Simulation summary

Crystal & Space group & Method & Result \\
\hline
AuYSrTe$_{3}$ & P2$_{1}$/m & r2SCAN+rVV10 & elastic constant (C46) 0.1 GPa \\
YbC6 & P63/mmc & r2SCAN & plasma frequency 5.33 eV; rms Fermi velocity 6.66 ×10⁵ m/s; resistivity times mean free path 11.9 ×10⁻¹⁶ Ω m²; lowest plasma frequency 3.98 eV; highest plasma frequency 5.89 eV; resistivity times mean free path along best axis 9.81 ×10⁻¹⁶ Ω m² \\
Ti2Ni9Cu & P4/mmm & r2SCAN & net moment 0.2 μB/atom \\
Al$_{3}$GaIrSr & Pmma & r2SCAN & resistivity times mean free path along worst axis 32.3 ×10⁻¹⁶ Ω m² \\
CuAg9 & Pmmm & r2SCAN & unscreened plasma energy of free electrons 8.93 eV; least unscreened plasma energy over polarisations 8.83 eV; lowest plasmon 7.19 eV; plasmonic quality −ε1/ε2 at 633 nm 12; sunlight absorbed by an opaque piece 9 %; daylight through a 10 nm film 59 % \\
BiLaO$_{4}$ & C2/c & r2SCAN & distance to the next valence band 0.01 eV \\
LiCoCrO4 & C2/c & r2SCAN+U & volume 10 Å³/atom \\
C$_{10}$H$_{10}$BiN$_{11}$ & Cmc2$_{1}$ & r2SCAN + SOC & r2SCAN gap with the coupling 2.86 eV \\